Calculated properties

DFT (r2SCAN) run on cubic BaBiO3 (space group Fm-3m) finished: interband threshold energy Eib = 1.06 eV, αs (opaque sample) = 69 %, visible light transmission (VLT) through a 10 nm film = 86 %, average interband contribution to Im(ε) in the 800–2500 nm range = 8.3
r²SCAN+U run on Mn5(SO4)(OH)8 (space group P-1) finished: net spin moment = 0.00 Bohr magnetons per atom
DFT (r2SCAN) run on Rb2KInH6 (space group Fm-3m) finished: ΔEf = -0.18 eV per atom
DFT (r2SCAN) run on Ni8Ge2As (space group Immm) finished: first-neighbor distance r(Ni–Ge) = 2.34 Å, first-neighbor distance r(Ni–As) = 2.45 Å